Simulation summary

1. PdGe deposited on InAlP2(001): r2SCAN interface energy 0.70 J/m²
2. AuPb2 deposited on AlN(000-1): r2SCAN interface energy 2.04 J/m²
3. V2H deposited on InGaAs2(001): r2SCAN interface energy 0.76 J/m²
4. Sc3Si5 deposited on Si(111), with segregated P: r2SCAN interface energy 0.41 J/m²
5. ScGa deposited on CdTe(001): r2SCAN interface energy -0.18 J/m²
6. Mo5Si3 deposited on 3C-SiC(110): r2SCAN interface energy 2.90 J/m²
7. Ir deposited on β-Ga2O3(-201): r2SCAN interface energy 2.51 J/m²
8. W5Si3 deposited on InP(110): r2SCAN interface energy 1.55 J/m²